Formula	Case	Functional	Remark	Harmonic vibrational wavenumber ν̃ [1/cm]
α-cristobalite SiO2(101) surface with 4.9 single silanol groups per nm²	band of the bend of OH bonded to Si (the higher in wavenumber of 2 such; one mode per cell) at the reacting site before the step O-SiH2I* + H2O → O-SiH2(OH)* + HI (earlier: SiH2I2 binds at O-H and loses I as HI), cell area 1.6 nm²	PBEsol	such values missed their lab check in r2SCAN+rVV10	901
hydroxylated α-Al2O3(0001), with 15.3 bridging OH per nm²	band of the O-H stretch of hydrogen-bonded OH bonded to two Al (the lower in wavenumber of 2 such; one mode per cell) at the reacting site after the step O-H* + Hf(OMe)4 → O-Hf(OMe)3* + MeOH, 1.4 nm² cell	PBEsol	such values missed their lab check in r2SCAN+rVV10; the product may have lower forms	3074